Calculated properties

| formula | symmetry | case | method | remark | result | lab value |
|---|---|---|---|---|---|---|
| rutile SnO2 | P42/mnm | (100) surface, 9.7 Å film | PBE | - | calculated minimum vertical band gap 1.441 eV | bulk SnO2 (rutile, P42/mnm): band gap 3.5 eV |
| Cs4SnGeI7Cl5 | No. 1 | - | PET-OMAD-S (machine-learned potential) | - | polycrystalline transverse sound velocity 0.969 km/s; elastic Debye temperature θD 95.91 K | - |
| PtGa | - | (110) film, t ≈ 10 Å, outermost Ga atoms replaced with Ge | r2SCAN+SOC | - | DOS within ~0.2 eV of EF 0.367 states/eV per atom | - |
| Sr2Pb3 | No. 127 | - | r2SCAN+D3(BJ) | doubtful: it includes the strain energy of another functional's geometry | formation enthalpy -0.6 eV/atom | - |
| I-copper tungsten sulfide | - | sheet, 1L | r2SCAN+rVV10 | - | ionisation energy 5.9 eV | - |
| MgZnO2 | No. 156 | (11-20)-oriented surface, film 4.9 angstroms in thickness | PBE+D3(BJ) | - | electron affinity (EA) 3.4 eV | - |
| ZnO | - | (110) film, about 10 Å thick | PBE | - | ionisation energy 6.0 eV | - |
| LaBC | No. 107 | - | r2SCAN | - | lattice parameter a 4.066 Å; lattice constant c 6.899 Å; crystallographic density Dx 4.709 g/cc; mean nearest-neighbour distance 1.801 Å; shortest nearest-neighbor distance 1.384 Å | - |
| wurtzite aluminum arsenide | No. 186 | - | PBE0@PBE | - | calculated minimum vertical band gap 3.142 eV | AlAs (F-43m): smallest direct gap 3.1 eV |
| NbMoN2 | No. 187 | (11-20)-oriented surface, film 7.4 angstroms in thickness | PET-OMAD-S (machine-learned potential) | - | surface formation energy 1.9 J/m^2 | - |
| Ba2ZrPbO6 | I4/m | - | PBEsol0 | doubtful: it includes the strain energy of another functional's geometry | mixing enthalpy with respect to I4/mcm BaPbO3 and I4/mcm BaZrO3 -12.75 meV/atom | - |
| TaW | No. 65 | Mo on the W site (MoW), 25% Mo doping | r2SCAN | - | DOS within ~0.4 eV of EF 0.700 states/eV per atom | - |
| macedonite (PTO) | - | Ga on the Pb site (GaPb), 1 in every 6 substituted | PBEsol | - | substitutional energy 1.0 eV | - |
| W2S3Te | Pmc21 | - | vdW-DF-C09 | doubtful | conduction-band effective mass 0.52 m_e | - |
| Cr2TiS4 | No. 12 | (001)-oriented surface, film 10.6 angstroms in thickness | PBEsol | - | work function Φ 4.8 eV | - |
| YScN2 | P4/mmm | (110) surface, 9.5 Å film | LDA | - | ionisation energy 3.5 eV | - |